| compound | system | functional | remark | trap depth E<sub>c</sub> − E<sub>t</sub> (0/−1) [eV] | trap depth E<sub>c</sub> − E<sub>t</sub> (−1/−2) [eV] | trap level E<sub>t</sub> − E<sub>v</sub> (0/−1) [eV] | trap level E<sub>t</sub> − E<sub>v</sub> (−1/−2) [eV] |
|---|---|---|---|---|---|---|---|
| oxygen interstitial (O_i) in a-InGaZnO<sub>4</sub> quenched at a rate of 3 K/ps | where the defect of charge 0 is a peroxide species, each O coordinated to Ga and In, the first at 1.92 and 2.22 Å, the second at 1.94 and 2.14 Å, respectively | r2SCAN meta-GGA | a learned potential made the glass; not checked against measurements, and a related check on crystals missed; a single hole may be bound too weakly; one site in one model | 0.33 | 0.63 | 1.10 | 0.81 |